{"compound": "AlGaS2", "space_group": "Cm", "system": "on the lattice of AlGaSe2", "method": "r2SCAN+D3(BJ)", "mean electron effective mass [m_e]": 0.27}
{"compound": "PbZrO3", "space_group": "Amm2", "system": "uniaxial strain ε = +1.5% along [001]", "method": "GGA-PBEsol", "mean electron effective mass [m_e]": 0.35}
{"compound": "rhombohedral LaGaO3", "space_group": "R-3c", "system": "+1.8% shear deformation between [0001] and [1-100]", "method": "WC", "mean electron effective mass [m_e]": 0.51}
{"compound": "MgZnC", "space_group": "P-43m", "method": "vdW-DF3-opt1", "mean electron effective mass [m_e]": 0.25}
{"compound": "TiNBr", "space_group": "R-3m", "system": "+1.5% biaxial strain in the (0001) plane, other dimensions held", "method": "rev-vdW-DF2", "mean electron effective mass [m_e]": 1.40}
{"compound": "β-Al2TiO5", "space_group": "Cmcm", "method": "vdW-DF2", "mean electron effective mass [m_e]": 2.51}
{"compound": "AlBiO3", "space_group": "C2/m", "method": "r²SCAN", "remark": "doubtful: two programs disagree under PBEsol", "mean electron effective mass [m_e]": 0.73}
{"compound": "CH4N2Se", "space_group": "P4/nmm", "system": "under an applied pressure of 1 GPa", "method": "HSE06+D3", "mean electron effective mass [m_e]": 0.73}